Computed values

crystal & symmetry & theory & result \\
\hline
Ga$_{3}$P$_{2}$As & P3m1 & r²SCAN & lattice constant a 3.905 Å; lattice constant c 9.568 Å; density 4.548 g/cm³; mean distance to the nearest neighbour 2.373 Å \\
tetragonal strontium hafnate & I4/mcm & GGA-PBE & volume 14 Å³/atom \\